LC-ωPBE-D3(BJ)/SMD//B3LYP-D4 run on aqueous oxidation of the Si-H bond of Si-H on the dimer of a nine-atom cage cut from Si(100) and capped with H (a cluster model of silicon) by H2SO5, one-step oxidation by 1 molar preassociated etchant with 3 added explicit waters (remark: this method missed its lab check; B3LYP-D4 and ωB97M-V disagree, so the saddle may be misplaced) finished: maximum Gibbs energy rise from the reactants or any minimum to a later transition state at 25 °C = 151.8 kJ/mol, log10 of the pseudo-first-order Eyring rate constant per bond in s⁻¹ at 25 °C and 1 mol/L preassociated etchant = -13.8
ωB97M-V/C-PCM//B3LYP-D4 run on the aqueous cleavage of the Hf-O bond of Hf(OH)2F-OHf(OH)3 (a cluster model of HfO2) by H2O2 (keeping its O-O bond), 3 further explicit waters, etchant at 1 mol/L, an alternative to the lowest path found, a path on which the metal first binds the new group (remark: this method missed its lab check; the metal has fewer neighbors than in many solids, so may react far more easily than its film; the metal may hold too few waters; ωB97M-V's barriers on metals are below measured ones; forms with a further bridge, which can be much lower, were left out) finished: maximum Gibbs energy rise from the reactants or any minimum to a later transition state at 25 °C = 91.4 kJ/mol
ωB97M-V/SMD//B3LYP-D4 run on the aqueous cleavage of the Ge-Ge bond of Ge(OGeH3)(GeH3)2-GeH3 (a cluster model of germanium under its native oxide) by OH⁻, 3 further explicit waters, etchant at 1 mol/L, direct path with no adduct (remark: this method missed its lab check; ωB97M-V's barriers for Ge and SiGe are far above those from measured etch rates) finished: maximum Gibbs energy rise from the reactants or any minimum to a later transition state at 25 °C = 82.7 kJ/mol, log₁₀(k_TST/s⁻¹) per bond (25 °C, [etchant] = 1 M) = -1.7, common logarithm of the per-bond second-order rate constant k2 in L mol⁻¹ s⁻¹ (Eyring theory, 25 °C, infinite dilution) = -1.7
ωB97M-V/SMD//B3LYP-D4 run on the aqueous cleavage of the Si-N bond of Si(OSi(OH)3)(OH)2-NHSiH3 (a cluster model of nitride with silica on it) by water (helped by NH3), 3 further explicit waters, etchant at 1 mol/L, associative path (remark: this method missed its lab check; ωB97M-V's Si-N barriers are far below those from measured etch rates) finished: maximum Gibbs energy rise from the reactants or any minimum to a later transition state at 25 °C = 59.2 kJ/mol, log₁₀(k_TST/s⁻¹) per bond (25 °C, [etchant] = 1 M) = 2.4, common logarithm of the per-bond second-order rate constant k2 in L mol⁻¹ s⁻¹ (Eyring theory, 25 °C, infinite dilution) = 2.4
LC-ωPBE-D3(BJ)/SMD//B3LYP-D4 run on GeF₃-NH₂ + HCl reaction in water (Ge–N cleavage, cluster model of an oxidized Ge nitride surface), associative route in 1 M pre-associated etchant with 3 extra explicit solvent waters (remark: this method missed its lab check) finished: maximum Gibbs energy rise from the reactants or any minimum to a later transition state at 25 °C = 87.7 kJ/mol, log10 of the pseudo-first-order Eyring rate constant per bond in s⁻¹ at 25 °C and 1 mol/L preassociated etchant = -2.6
LC-ωPBE-D3(BJ)/SMD//B3LYP-D4 run on the aqueous cleavage of the Mo-O bond of MoO2(OH)-OMoO2OH (a cluster model of MoO3) by H3PO4, no further explicit waters, etchant at 1 mol/L, an alternative to the lowest path found, a path on which the metal first binds the new group (remark: this method missed its lab check; the metal has fewer neighbors than in many solids, so may react far more easily than its film; the metal may hold too few waters; ωB97M-V's barriers on metals are below measured ones; forms with a further bridge, which can be much lower, were left out) finished: maximum Gibbs energy rise from the reactants or any minimum to a later transition state at 25 °C = 38.2 kJ/mol
ωB97M-V/SMD//B3LYP-D4 run on aqueous cleavage of the Si-O bond of Si(OH)3-OH by water (helped by H2PO4⁻), with 3 extra explicit water molecules and 1 M etchant, via an associative route (remark: this method missed its lab check) finished: maximum Gibbs energy rise from the reactants or any minimum to a later transition state at 25 °C = 59.4 kJ/mol, log₁₀(k_TST/s⁻¹) per bond (25 °C, [etchant] = 1 M) = 2.4, common logarithm of the per-bond second-order rate constant k2 in L mol⁻¹ s⁻¹ (Eyring theory, 25 °C, infinite dilution) = 2.4
LC-ωPBE-D3(BJ)/SMD//B3LYP-D4 run on aqueous cleavage of the Ti-N bond of Ti(OOH)(OH)2-NHTi(OH)3 (a cluster model of titanium nitride in peroxide) by acid hydrolysis with H3O⁺, 3 extra explicit H2O, [etchant] = 1 M, hydrolysis pathway (remark: this method missed its lab check; the metal has fewer neighbors than in many solids, so may react far more easily than its film; the metal may hold too few waters; ωB97M-V's barriers on metals are below measured ones; forms with a further bridge, which can be much lower, were left out) finished: maximum Gibbs energy rise from the reactants or any minimum to a later transition state at 25 °C = 32.0 kJ/mol, log₁₀(k_TST/s⁻¹) per bond (25 °C, [etchant] = 1 M) = 7.2
ωB97M-V/SMD//B3LYP-D4 run on the aqueous cleavage of the Ga-O bond of GaCl2(H2O)-OGa(OH)2(H2O) (a cluster model of Ga2O3) by F⁻, 3 further explicit waters, etchant at 1 mol/L, a path on which the metal first binds the new group (remark: this method missed its lab check; the metal has fewer neighbors than in many solids, so may react far more easily than its film; the metal may hold too few waters; ωB97M-V's barriers on metals are below measured ones; forms with a further bridge, which can be much lower, were left out) finished: maximum Gibbs energy rise from the reactants or any minimum to a later transition state at 25 °C = 25.4 kJ/mol, log₁₀(k_TST/s⁻¹) per bond (25 °C, [etchant] = 1 M) = 8.3
ωB97M-V/SMD//B3LYP-D4 run on aqueous reaction In(OH)₂(H₂O)-OSi(OH)₃ + HCl (In–O cleavage, In silicate cluster model), 3 extra explicit H2O, [etchant] = 1 M (pre-associated), not the lowest path found, metal first coordinates the incoming group (remark: this method missed its lab check; the metal has fewer neighbors than in many solids, so may react far more easily than its film; the metal may hold too few waters; ωB97M-V's barriers on metals are below measured ones; forms with a further bridge, which can be much lower, were left out) finished: maximum Gibbs energy rise from the reactants or any minimum to a later transition state at 25 °C = 38.2 kJ/mol
LC-ωPBE-D3(BJ)/SMD//B3LYP-D4 run on aqueous reaction in which H₂O₂ combined with HCl oxidizes the silicon–silicon bond of SiH₂(OH)-SiH₃ (a molecular model of silicon), stepwise oxidation mechanism, with 3 additional explicit waters, etchant as a preformed complex at 1 M (remark: this method missed its lab check) finished: maximum Gibbs energy rise from the reactants or any minimum to a later transition state at 25 °C = 112.5 kJ/mol, log10 of the pseudo-first-order Eyring rate constant per bond in s⁻¹ at 25 °C and 1 mol/L preassociated etchant = -6.9
ωB97M-V/C-PCM//B3LYP-D4 run on the aqueous cleavage of the Si-Si bond of SiH2(NH2)-SiH3 (a cluster model of silicon-rich nitride) by F⁻, 3 further explicit waters, etchant at 1 mol/L, an alternative to the lowest path found, associative path (remark: this method missed its lab check; rough, as a constrained structure stands in for a saddle) finished: maximum Gibbs energy rise from the reactants or any minimum to a later transition state at 25 °C = 64.0 kJ/mol
ωB97M-V/C-PCM//B3LYP-D4 run on Si-Cl bond scission by H₃PO₄ in the halogen-etched Si model cluster Si(SiH₃)₃-Cl in water, with 3 extra explicit water molecules and 1 M etchant, via an associative route (remark: this method missed its lab check; rough, as its top isn't a saddle) finished: maximum Gibbs energy rise from the reactants or any minimum to a later transition state at 25 °C = 52.2 kJ/mol, log₁₀(k_TST/s⁻¹) per bond (25 °C, [etchant] = 1 M) = 3.7
PBE0-D3(BJ)/SMD//B3LYP-D4 run on Si-O bond breaking by H₃PO₄(aq) in SiO₂ modeled as a SiF₃-OSiF₃ cluster, with 3 extra explicit water molecules and 1 M etchant, via an associative route (remark: this method missed its lab check) finished: maximum Gibbs energy rise from the reactants or any minimum to a later transition state at 25 °C = 36.2 kJ/mol, log₁₀(k_TST/s⁻¹) per bond (25 °C, [etchant] = 1 M) = 6.5
LC-ωPBE-D3(BJ)/SMD//B3LYP-D4 run on Si(C₂H₅)(CH₃)₂-OSiH₃ (cluster model of a silylated oxide or low-k film) undergoing Si-O bond cleavage by F⁻ in water, with 3 extra explicit water molecules and 1 M etchant, via an associative route (remark: this method missed its lab check) finished: maximum Gibbs energy rise from the reactants or any minimum to a later transition state at 25 °C = 99.8 kJ/mol, log₁₀(k_TST/s⁻¹) per bond (25 °C, [etchant] = 1 M) = -4.7
r2SCAN-D4/SMD//B3LYP-D4 run on Si–C cleavage reaction of Si(OH)₃-CH₂SiH₃ (a cluster modeling SiC or SiCO) with HF in water, dissociative mechanism, 6 additional explicit waters, etchant concentration 1 mol/L (remark: this method missed its lab check) finished: maximum Gibbs energy rise from the reactants or any minimum to a later transition state at 25 °C = 137.6 kJ/mol, log₁₀(k_TST/s⁻¹) per bond (25 °C, [etchant] = 1 M) = -11.3